## sulfur substituted for aluminum at the (112)[1-10] symmetrical tilt grain boundary in theta-CuAl2, Al-site substitution, d = 0.6 Å from the GB plane, GB area per solute 0.83 nm²
DFT (r2SCAN) results
remark: not checked against measurements
segregation energy E_seg (zero: solute substituting in bulk CuAl2, negative: bound): -0.43 eV